| crystal | method | shortest bond from adsorbate Al to surface Ni [Å] | shortest bond from adsorbate Al to surface Al [Å] | shortest bond from adsorbate Cl to surface Al [Å] | shortest bond from adsorbate H to surface Ni [Å] | longest Al-Cl bond length within the adsorbate [Å] | Al-H bond length within the adsorbate [Å] |
|---|---|---|---|---|---|---|---|
| AlHCl2 adsorbed on Al/Ni-terminated NiAl(110) | rev-vdW-DF2 | 2.42 | 2.83 | 2.58 | 1.55 | 2.23 | 1.88 |